C2H12F6N6Zr in P-1 | r²SCAN+rVV10 shifted to the HSE06 gap | refractive index extrapolated to infinite wavelength: 1.54 | electronic part of the relative permittivity (ε_el): 2.38 | refractive index at 589 nm: 1.56 | long-wavelength Δn: 0.137 | birefringence at a wavelength of 589 nm: 0.144 | Abbe number (ν_d): 59
Sr3Ga2Ge2 in C2/m | r²SCAN | number of 4s electrons per gallium atom in filled states: 1.2 | Ga 4s-band center vs. E_F (occupied states): -6.58 eV | number of 4p electrons per gallium atom in filled states: 2.6 | Ga 4p-band center vs. E_F (occupied states): -2.41 eV | number of 4s electrons per germanium atom in filled states: 1.6 | Ge 4s-band center vs. E_F (occupied states): -8.08 eV
AgB2S4O16 in P-1 | r²SCAN | shear modulus μ: 12.6 GPa | Young modulus: 32.4 GPa | Poisson's ratio ν: 0.28 | crystal density: 2.86 g/cc | inverse volume compressibility: 20.1 GPa | universal elastic anisotropy index: 7.4
TiNi9Zn2 in P4/mmm | r²SCAN | ΔE_f: -0.23 eV per atom